Computed values

DFT-HSE06 predicts that P on Si's site near the interface of SiO2 on the polar faces of 4H-SiC (3.2 Å into the 4H-SiC from interface 1, the Si face, (0001), of 4H-SiC against SiO2) (remark: one site in one model; one charge is only metastable; this method missed its lab check) has a +1/0 trap level above the valence band edge of 4H-SiC of 3.40 eV and a 0/-1 trap level above the valence band edge of 4H-SiC of 3.44 eV.